third intermediate in the aqueous cleavage of the Si-N bond of Si(NHSiH3)2F-NHSiH3 (a cluster model of silicon nitride) by HF with H3PO4, 3 further explicit waters, etchant at 1 mol/L, its parts already together, associative path; at this point: adduct by ωB97M-V/SMD//B3LYP-D4 → Si-N Wiberg bond order (bond to the leaving group) 0.48, intrinsic atomic orbital charge on the central Si 1.83 e, intrinsic atomic orbital charge on the leaving N -0.93 e, Si-O Wiberg bond order (new bond) 0.42
first transition state in the aqueous cleavage of the Si-N bond of Si(OH)3-N(SiH3)2 (a cluster model of silicon nitride) by HO2⁻ (keeping its O-O bond), 3 further explicit waters, etchant at 1 mol/L, associative path; at this point: Si-O forms by ωB97M-V/SMD//B3LYP-D4 → Si-N Wiberg bond order (bond to the leaving group) 0.71, intrinsic atomic orbital charge on the central Si 1.85 e, intrinsic atomic orbital charge on the leaving N -1.34 e, Si-O Wiberg bond order (forming bond) 0.18
the intermediate in the aqueous cleavage of the Si-N bond of Si(OH)3-NH2 (a cluster model of silicon nitride) by F⁻ with NH4⁺, 3 further explicit waters, etchant at 1 mol/L, its parts already together, associative path; at this point: adduct by ωB97M-V/SMD//B3LYP-D4 → Si-N Wiberg bond order (bond to the leaving group) 0.42, intrinsic atomic orbital charge on the central Si 1.90 e, intrinsic atomic orbital charge on the leaving N -0.76 e, Si-F Wiberg bond order (new bond) 0.52
fourth intermediate in the aqueous cleavage of the Si-N bond of Si(NH2)2-NH in the ring Si(NH2)2NH(SiH2NH)2 (a cluster model of silicon nitride) by water (helped by H3PO4), 3 further explicit waters, etchant at 1 mol/L, associative path; at this point: adduct by ωB97M-V/SMD//B3LYP-D4 → Si-N Wiberg bond order (bond to the leaving group) 0.46, intrinsic atomic orbital charge on the central Si 1.73 e, intrinsic atomic orbital charge on the leaving N -0.96 e, Si-O Wiberg bond order (new bond) 0.72
sixth intermediate in the aqueous cleavage of the Si-N bond of Si(NH2)3-NHSi(CH3)3 (a cluster model of SiCN) by H3PO4, 3 further explicit waters, etchant at 1 mol/L, associative path; at this point: adduct by ωB97M-V/SMD//B3LYP-D4 → Si-N Wiberg bond order (bond to the leaving group) 0.70, intrinsic atomic orbital charge on the central Si 1.72 e, intrinsic atomic orbital charge on the leaving N -1.17 e
fifth transition state in the aqueous cleavage of the Si-N bond of SiF3-NHSiH3 (a cluster model of silicon nitride) by F⁻ with NH4⁺, 3 further explicit waters, etchant at 1 mol/L, its parts already together, associative path; at this point: Si-N breaks by ωB97M-V/SMD//B3LYP-D4 → Si-N Wiberg bond order (bond to the leaving group) 0.04, intrinsic atomic orbital charge on the central Si 2.04 e, intrinsic atomic orbital charge on the leaving N -1.02 e
second intermediate in the aqueous cleavage of the Si-N bond of Si(NHSiH3)3-NH2 (a cluster model of silicon nitride) by F⁻, 3 further explicit waters, etchant at 1 mol/L, associative path; at this point: adduct by ωB97M-V/SMD//B3LYP-D4 → Si-N Wiberg bond order (bond to the leaving group) 0.46, intrinsic atomic orbital charge on the central Si 1.74 e, intrinsic atomic orbital charge on the leaving N -0.78 e, Si-F Wiberg bond order (new bond) 0.42
first transition state in the aqueous cleavage of the Si-N bond of Si(SiH3)(NH2)2-NHSiH3 (a cluster model of silicon-rich nitride) by water, 3 further explicit waters, in pure water, associative path; at this point: Si-O forms by ωB97M-V/SMD//B3LYP-D4 → Si-N Wiberg bond order (bond to the leaving group) 0.81, intrinsic atomic orbital charge on the central Si 1.34 e, intrinsic atomic orbital charge on the leaving N -1.18 e, Si-O Wiberg bond order (forming bond) 0.11